Computed values

AlGa4NSb4 (R3m); HSE06 hybrid DFT; volume 25 Å³ per atom
LuSbO4 (P2/c); SevenNet-l3i5 (machine-learned potential); lowest optical phonon at the zone centre (negative if imaginary) 97.44 cm⁻¹